DFT results

formula; space group; case; functional; remark; result
Ni; Fm-3m; solute Cd on the (111) surface, unreconstructed, with the A step (close-packed, with a square microfacet), on the vicinal (557) surface with terraces 12.0 Å wide, one Cd per 7.3 Å of step, relative to Cd in place of a top-layer Ni atom in the terrace's middle; PBEsol; not checked against measurements; "site energy (in place of a step-edge Ni atom) -0.34 eV; site energy (in place of a top-layer Ni atom at the step's foot) 0.39 eV; site energy (attached to the step as an adatom, with the extra Ni atom at the bulk's energy) -0.36 eV; site energy (as an adatom on the terrace, with the extra Ni atom at the bulk's energy) 0.26 eV"
diamond-structure Ge (Fd-3m) in which Sn replaces 1.56% of the atoms (N_Sn = 6.8×10²⁰ cm⁻³); -; periodic neutral impurities, r2SCAN lattice of the undoped host, spin-orbit coupling neglected, conduction band minimum taken at the L point; HSE06 on r²SCAN geometries; not checked against measurements; "band velocity relative to the undoped band's (corrected for the array's band folding, conduction band, at the level that one electron per dopant would reach) 1; spectral weight kept by the unfolded band (conduction band, at the level that one electron per dopant would reach) 98 %; share of the band on Sn (conduction band, at the level that one electron per dopant would reach) 0.8 %; share of the band on the replaced atom before doping (conduction band, at the level that one electron per dopant would reach) 1.6 %"
4H-SiC; -; Si-on-C antisite (SiC), 4H polytype, charge +1, spin 1/2, on the quasi-cubic site of C, about C1 symmetry, nucleus: Si with 3 C at 1.87 to 1.88 Å and 1 Si at 2.16 Å, 2.16 Å from the atom with the most spin; PBEsol on HSE06 geometries; the isotropic part lacks core polarization; "isotropic ²⁹Si hyperfine coupling a 7.17 MHz; axial ²⁹Si hyperfine coupling b (A∥ = a + 2b) 0.49 MHz"
CHCH2CHC/Ru(0001); -; -; r²SCAN+rVV10//rev-vdW-DF2; the same calculation in rev-vdW-DF2 missed its lab check; formation energy (against CH4(g) and H2(g)) 3.34 eV
(0001) surface of β-Si3N4 with OH and NH coverages of 6.0 and 6.0 nm⁻²; -; ordered monolayer of the silanetriol C11H26O4Si (O-H* + R-Si(OH)3 → O-Si(OH)2R* + H2O, R = 11-hydroxyundecyl), molecules packed at 4 per nm², 2 to a cell; optB88-vdW on rev-vdW-DF2 geometries; "not checked against measurements; the silanes aren't cross-linked"; reaction energy per molecule (from the uncoated surface and the gas, negative if favourable) -1.59 eV
reaction Si(OH)3-SiH3 + OH⁻ (Si-Si cleavage, aqueous, Si cluster model); -; associative pathway, 4 additional explicit waters, etchant concentration 1 mol/L; ωB97M-V/SMD//B3LYP-D4; this method missed its lab check; "Gibbs energy barrier at 25 °C (largest rise from the reactants or any minimum reached first) 52.4 kJ/mol; log10 of the Eyring rate per bond in s⁻¹ (25 °C, 1 mol/L of etchant) 3.6; log10 of the second-order Eyring rate constant per bond in L mol⁻¹ s⁻¹ (25 °C, dilute limit) 7.5"
the reaction acac* → CH3C(O)CHC(CH2)O* + H* on Cu(111); -; acac: acetylacetonate; harmonic transition-state theory on optB88-vdW//rev-vdW-DF2; the same calculation in rev-vdW-DF2 missed its lab check on barriers; "log10 of the forward rate constant in s⁻¹ (200 °C) -0.1; log10 of the forward rate constant in s⁻¹ (300 °C) 2.0; log10 of the forward rate constant in s⁻¹ (400 °C) 3.4; log10 of the backward rate constant in s⁻¹ (300 °C, per site at unit coverages) 7.3"
complexation of aqueous [Hf(HPO4)(OH)2(H2O)3] by H3PO4 to form [Hf(HPO4)(H2PO4)(OH)(H2O)3] with loss of H2O; -; ligand, in any protonation state: phosphate; ωB97M-V/C-PCM//B3LYP-D4 with no outer waters; not checked against measurements, and ωB97M-V/SMD's mean absolute error on binding constants is 8.1 log units; log10 of the equilibrium constant at 25 °C 10.1
Ni atom dissolved interstitially in amorphous Si3N4; -; averaged over cells with only the lowest-energy site of each counted; PBEsol on r²SCAN geometries; "not checked against measurements; a learned potential made the glass; the guest binds to a flaw of the glass in some cells"; transition level above valence band (+2/+1) 0.09 eV
amorphous In-Ga-Zn oxide (In:Ga:Zn = 3:1:1); -; In atom (bonded to 6 O at 2.11 to 2.35 Å), defect-free, quenched sample 3; LAK on r²SCAN geometries; "such values missed their lab check, which had only other elements; a learned potential made the glass"; quadrupole coupling C_Q of ¹¹⁵In 166 MHz
SiHI3 adsorbed on Ni-terminated δ-Ni2Si(100) (axes b < a < c); -; -; optB88-vdW//rev-vdW-DF2; "the same calculation in rev-vdW-DF2 missed its lab check; some starts fell apart, so it may be short-lived"; "adsorption energy (negative if bound) -2.33 eV; formation energy (against HI(g), SiH4(g) and H2(g)) -4.39 eV"
isolated C⁰–W⁰ atom pair; -; vs. E_cm, classical scattering on the repulsive part of V(r), lowest state found; scalar-relativistic MP2; not checked against measurements; "momentum-transfer cross section (at 100 eV) 2.56 Å²; momentum-transfer cross section (at 300 eV) 1.57 Å²; momentum-transfer cross section (at 1000 eV) 0.786 Å²; momentum-transfer cross section (at 3000 eV) 0.369 Å²"
a-In–Ga–Zn–O with cation ratio In:Ga:Zn = 10:1:1; -; "O atom (bonded to 3 In and 1 Zn; 3.64 Å from the defect) at an O vacancy (charge 0; the missing O was bonded to 2 In and 1 Zn; nearest metals In at 1.7 Å, In at 1.9 Å, Zn at 2.1 Å, In at 3.4 Å and In at 3.5 Å)"; LAK on r²SCAN geometries; "such values missed their lab check; a learned potential made the glass; it may ionize in a larger cell"; quadrupole coupling C_Q of ¹⁷O 1.71 MHz
a-In–Ga–Zn–O with cation ratio In:Ga:Zn = 1:1:2; -; "O atom (bonded to 1 In, 1 Ga and 2 Zn; 3.07 Å from the defect) at an O vacancy (charge 0; the missing O was bonded to 1 In and 2 Ga; nearest metals Ga at 1.5 Å, Ga at 1.6 Å, In at 2.3 Å, Zn at 3.1 Å and Ga at 3.4 Å)"; LAK on r²SCAN geometries; "such values missed their lab check; a learned potential made the glass"; quadrupole coupling C_Q of ¹⁷O -1.91 MHz
Al-terminated NiAl(100) with one Al atom in the surface plane replaced by O; -; optimized geometry has O off its nominal site; BEEF-vdW on rescaled rev-vdW-DF2 geometries; "the same calculation in rev-vdW-DF2 missed its lab check on pure metals; the clean slab may be magnetic; metastable, as the impurity lies over 1 eV lower away from the site"; substitution energy (O taken from gaseous H2O minus H2, Al returned to solid Al) 1.08 eV
a free-standing (001) film of 4 cation layers cut from polar orthorhombic (Pca21) ZrO2; -; polar axis c, in-plane lattice relaxed, with areas as cut, bare, faces named by its polarization as cut; one-shot HSE06 on r²SCAN+rVV10 orbitals and geometries; not checked against measurements; energy of the crystal that it was cut from relative to the bulk monoclinic (P21/c) phase 62.4 meV per cation
gas-phase reaction WOF → WO + F; -; -; ωB97M-V//PBE0-D3(BJ); "spin-orbit coupling is treated only roughly; a ground state's spin is unsure"; reaction enthalpy at 298 K 563.6 kJ/mol
orthorhombic Pca2_1 ZrO2 with Y and Ga on 3.12% and 3.12% of the cation sites and compensating V_O on 1.56% of the O sites; -; stress-free, one Zr30YGaO63 SQS, monodomain, 1 = long axis, 3 = polarization direction with fluorite as the nonpolar reference; r2SCAN; not checked against measurements; "elastic constant C44 74 GPa; elastic constant C55 68 GPa; elastic constant C66 105 GPa"
amorphous SiO2 with 4.1 OH per nm²; -; "reaction O-H* + HfCl4 → O-HfCl3* + HCl at a full inhibitor layer of pivalic acid (bound by tBuCOOH + OH* → C5H9O2* + H2O; 2.8 per nm²), 1.45 nm² cell, gas at 10 Pa"; transition-state theory on rev-vdW-DF2//r²SCAN+rVV10; "not checked against measurements; one patch of a glass that a learned potential made; the slab has a lower form; with estimated vibrations"; "Arrhenius activation energy of the reaction from the adsorbed state (250 °C) 0.55 eV; log10 of the rate constant of the reaction from the adsorbed state in s⁻¹ (250 °C) 7.8; log10 of the reverse rate constant in s⁻¹ (250 °C) 11.7; log10 of the reaction probability per collision (250 °C) -2.4"
alpha-Al2O3; -; Al-site Sb (SbAl), charge state -2, Sb relaxed off-center; HSE06 (partly with r²SCAN force constants) + T-matrix; "not checked against measurements; the defect's scattering is probably a little low; a weak resonance can come from the cell's size; the change in the bonds probably reaches beyond the atoms calculated"; resonant phonon-scattering frequency 3.8 THz
amorphous InGaZnO4 (cooled at 3 K/ps); -; "O atom (bonded to 1 In, 1 Ga and 1 Zn; 2.99 Å from the defect) at an O vacancy (charge 0; the missing O was bonded to 2 In, 1 Ga and 1 Zn; nearest metals Ga at 1.5 Å, Zn at 1.8 Å, In at 2.0 Å, In at 2.5 Å and Zn at 3.3 Å)"; r2SCAN; "such values missed their lab check; a learned potential made the glass"; "quadrupole coupling C_Q of ¹⁷O 5.78 MHz; field-gradient asymmetry η 0.62"
a 2-atom Ru cluster on W(110); -; lowest form found, unreacted with the surface; RPBE; the same calculation in r2SCAN+rVV10 missed its lab check; "binding energy per atom against isolated adatoms (positive if bound) -0.08 eV; energy to detach one atom as an isolated adatom -0.16 eV; energy per atom relative to the bulk metal -0.07 eV; binding energy per atom against free atoms (positive if bound) 6.05 eV"
ZnO; -; Zn-site Ag (AgZn), charge 0, spin 1/2, about C3v symmetry, nucleus: O with 3 Zn at 2.00 Å and 1 Ag at 2.08 Å, 2.08 Å from the atom with the most spin; HSE06; -; net p spin on the atom (in its PAW sphere) 0.272 electrons
Ir(111), with a quarter layer of O in fcc hollows (2×2); -; Ti atom (bonded to 4 N, and to O of the surface) of intact adsorbed Ti(NMe2)4, coverage 0.98 per nm²; r²SCAN+rVV10; partly dissociated, with a bond stretched by over 18%; "shortest bond length Ti-N 1.92 Å; longest bond length Ti-N 2.34 Å; bond length Ti-O (to the surface) 2.05 Å; height above the adsorbate-free surface's top heavy atom 1.5 Å"
decomposition of surface-bound H2O to surface-bound OH and H on Rh(111) with 11.9 coadsorbed O atoms per nm²; -; 1.01 nm² of surface per periodic cell; harmonic transition-state theory on rev-vdW-DF2; this method missed its lab check on clean surfaces' barriers; "log10 of the forward rate constant in s⁻¹ (200 °C) -1.6; log10 of the forward rate constant in s⁻¹ (300 °C) 0.9; log10 of the forward rate constant in s⁻¹ (400 °C) 2.6; log10 of the backward rate constant in s⁻¹ (300 °C, per site at unit coverages) 12.4; log10 of the reaction probability per collision from the gas (300 °C, if the layer doesn't block it) -9.8"
gaseous HfCl4(OH2); -; name: aquatetrachlorohafnium; binary-encounter-Bethe (BEB) theory on Hartree-Fock orbitals with an ωB97M-V threshold; "not checked against measurements; Hartree-Fock's electronic state may differ from DFT's"; "peak total electron-impact ionization cross section 17.8 Å²; electron energy at the peak of the ionization cross section 74 eV"
gas-phase reaction GaH2(NH2) → GaH2 + NH2; -; -; r²SCAN-D4//PBE0-D3(BJ); not checked against measurements; bond dissociation enthalpy at 298 K 375.4 kJ/mol
Ta; Im-3m; Bi on Ta's site; r²SCAN + defect scattering theory; -; residual resistivity in the dilute limit 7.58 μΩ cm per at.%
a-In–Ga–Zn–O with cation ratio In:Ga:Zn = 4:1:1; -; "O atom (bonded to 3 In and 1 Zn; 3.12 Å from the defect) at interstitial H (charge -1; as H on metal; nearest metals In at 1.8 Å, In at 2.0 Å, In at 2.9 Å, In at 3.0 Å and Ga at 3.0 Å)"; HSE06 on r²SCAN geometries; "such values missed their lab check; a learned potential made the glass; usually not the lowest form at this charge"; quadrupole coupling C_Q of ¹⁷O 2.92 MHz
isolated K⁰–Ti⁰ atom pair; -; lowest state found, positive when the dipole vector (− to +) points toward Ti; scalar-relativistic r²SCAN; -; "dipole moment (0.5 Å apart) 1.00 D; dipole moment (0.6 Å apart) 0.30 D; dipole moment (0.7 Å apart) 0.95 D; dipole moment (0.8 Å apart) 1.05 D; dipole moment (0.9 Å apart) 0.84 D; dipole moment (1 Å apart) 0.28 D"
the reaction cyclo[CCCH(O)CHCHCH]* + O* → cyclo[CCCCH(O)CHCH]* + OH* on Mo(321); -; -; rev-vdW-DF2; this method missed its lab check; activation barrier from the separately adsorbed reactants 1.88 eV
perovskite SrTiO3 with 4 Hf for Ti in 8 formula units; -; one quasi-random cell, stress-free, space group Cc, pseudocubic axes a ≤ b ≤ c; r²SCAN+rVV10; "this method missed its lab check; the cell is polar, so this may be a frozen ferroelectric's response; omits the quantum motion that keeps real SrTiO3 non-polar"; "soft-mode frequency along a 162 cm-1; soft-mode frequency along b 77 cm-1; soft-mode frequency along c 77 cm-1; soft-mode share of the ionic permittivity along a 0.12; soft-mode share of the ionic permittivity along b 0.13; soft-mode share of the ionic permittivity along c 0.13"